r2SCAN+U gives the (1 0 0) surface plane of barium praseodymium nickel oxide BaPr$_2$NiO$_5$ (Immm, orthorhombic) (outermost layer BaPr$_2$NiO$_5$, subsurface BaPr$_2$NiO$_5$) (remark: 4f moments left out) a μ$_{loc}$ (topmost Ni atoms) of 1.61 μ_B.

hybrid DFT (HSE06) predicts that interstitial Fe diffusion in polar orthorhombic HfO$_2$ (net charge 0, unpaired electrons: 2) (remark: this method missed its lab check) has an energy barrier to migration along [0 0 1] of 1.56 eV.